{"formula": "Ge-Si hydrolysis aided by F⁻ (aqueous, SiGe modeled as the cluster Ge(SiH₃)(OH)₂-SiH₃)", "case": "explicit solvation by 3 further H2O, 1 mol dm⁻³ etchant, by an associative mechanism", "xc": "ωB97M-V/SMD//B3LYP-D4", "remark": "this method missed its lab check; the change with temperature is unreliable; ωB97M-V's barriers for Ge and SiGe are far above those from measured etch rates", "Gibbs energy barrier at 80 °C (largest rise from the reactants or any minimum reached first) [kJ/mol]": 145.0, "log10 of the Eyring rate per bond in s⁻¹ (80 °C, 1 mol/L of etchant)": -8.6}
{"formula": "amorphous In-Ga-Zn oxide (In:Ga:Zn = 4:2:3)", "case": "In atom (bonded to 6 O at 2.11 to 2.26 Å), defect-free, quenched sample 2", "xc": "HSE06 on r²SCAN geometries", "remark": "such values missed their lab check, which had only other elements; a learned potential made the glass", "quadrupole coupling C_Q of ¹¹⁵In [MHz]": -167}
{"formula": "4H-SiC", "sg": "P63mc", "case": "Sb on Si's site, 4H polytype, hexagonal (h) Si site, charge +1, no free-carrier scattering, 1e20 defects/cm³, averaged over directions", "xc": "r²SCAN + T-matrix and Boltzmann transport", "remark": "this method missed its lab check on dopants that give free carriers; the defect's scattering is probably a little low", "reduction of the lattice thermal conductivity at 300 K [%]": 61, "added thermal resistivity at 300 K [m K/kW]": 3.7}
{"formula": "trigonal diniobium nitride (Nb₂N)", "sg": "P3̄1m, No. 162", "case": "nickel atom occupying a nitrogen lattice site, most favorable crystallographically distinct site", "xc": "RPBE on r²SCAN geometries", "remark": "not checked against measurements", "solution energy (against bulk Ni and N2) [eV]": 4.69}
{"formula": "cyclohexa-1,3-diene on the Rh(111) surface", "case": "1.57 nm² cell, chd: 1,3-cyclohexadiene", "xc": "r²SCAN+rVV10//rev-vdW-DF2", "remark": "not checked against measurements; a forced packing, past saturation; the slab's lower magnetic state isn't used", "mean adsorption energy per adsorbate (negative if bound) (3.2 per nm²) [eV]": -1.96}
{"formula": "SiO₂ on the polar planes of SiC (4H polytype)", "case": "C atom (bonded to 1 H at 1.08 Å and 3 Si at 1.86 to 1.87 Å; bonded to the added H; 0.8 Å into the 4H-SiC from the interface at the C face (000-1) of 4H-SiC) at interstitial H (charge 0; spin moment 1 μB; 0.3 Å into the amorphous SiO2 from the interface at the C face (000-1) of 4H-SiC) in a stack", "xc": "PBEsol ΔSCF on HSE06 geometries", "remark": "atoms' shifts narrowly missed their lab check; one small model of the interface", "initial-state part of the C 1s shift (relative to the mean line inside the 4H-SiC without the defect) [eV]": -0.39, "final-state (screening) part of the C 1s shift (relative to the mean line inside the 4H-SiC without the defect) [eV]": 0.39}
{"formula": "a-SiO₂ with a surface OH coverage of 4.1 per nm²", "case": "reaction [CH3O3S]* + MoO2Cl2 → Cl* + [CH3O3S]MoO2Cl at a full inhibitor layer of methanesulfonic acid (bound by MeSO3H + OH* → CH3SO3* + H2O; 3.4 per nm²), less one molecule per cell,, A = 1.45 nm², P = 10 Pa", "xc": "transition-state theory on rev-vdW-DF2//r²SCAN+rVV10", "remark": "not checked against measurements; one patch of a glass that a learned potential made; the slab has a lower form; with estimated vibrations", "log10 of the rate constant of the reaction from the adsorbed state in s⁻¹ (400 °C)": 0.7}
{"formula": "amorphous Al2O3 with 7.2 OH per nm²", "case": "surface O atom (bonded to H and Al; level with the surface's top heavy atom; one of 2 alike)", "xc": "r²SCAN+rVV10", "remark": "one small patch, and a learned potential made the glass; the surface is metastable, as it has a lower form", "bond length O-H [Å]": 0.95, "bond length O-Al [Å]": 1.71}